| Crystal | Space group | System | Functional | Remark | Electron affinity [eV] | experiment |
|---|---|---|---|---|---|---|
| α-PbO2-type SnO2 | Pbcn | (100) surface, 9.6 Å film | PBE | - | 6.87 | SnO2 (P42/mnm): electron affinity 4.45 eV |
| 3C-SiC | F-43m | (110) surface, 7.7 Å film, hydrogen-capped | PBE0@PBE | - | 2.45 | - |
| rhombohedral Sb2Se3 | R-3m | sheet, 1 layer | HSE06 | - | 4.75 | Sb2Se3 (Pnma): electron affinity 4.15 eV |
| In2SeS | P-3m1 | sheet, 3 layers | HSE06@PBE | doubtful | 4.64 | - |
| (11-20) trigonal CuNaCl2 surface | #156 | 8.1 Å thick film | PBE+D2 | - | 2.53 | - |
| (110) cubic Li3Sb surface | - | 4.6 Å thick film | optB88-vdW | - | 3.07 | Li3Sb (hexagonal, P63/mmc): electron affinity 2.9 eV (n-type) |
| (100) orthorhombic Al3Ga2P2As3 surface | #44 | 8.0 Å thick film | r²SCAN | - | 4.10 | - |
| (010) monoclinic In3PAsSb surface | #8 | 4.4 Å thick film | HSE06 | - | 3.28 | - |
| (10-10) w-BN surface | #186 | 11.1 Å thick film | PBE | - | 2.60 | BN (cubic, F-43m): electron affinity -0.3 eV |
| Cd3SeS2 | Cmc21 | (110) surface, 12.6 Å film | HSE06@PBE | - | 4.24 | - |
| PbSiCTe | R3m | sheet, 2 layers | RPBE | doubtful | 3.72 | - |
| Ga2SeS | - | neutral sulfur-on-selenium antisite defect in a sheet, calculated in a cell of 32 atoms | PBE | - | 4.04 | - |